When an O atom (bonded to 3 In and 1 Zn; 3.45 Å from the defect) at interstitial H (charge +1; as a hydroxyl; nearest metals Zn at 2.4 Å, Zn at 2.5 Å, In at 2.6 Å, Ga at 2.9 Å and In at 3.0 Å) in amorphous InGaZnO4 (cooled at 3 K/ps) is calculated with LAK on r2SCAN geometries (remark: such values missed their lab check; a learned potential made the glass; includes a lasting rearrangement of the glass), the NQCC C_Q for ¹⁷O is 3.02 MHz.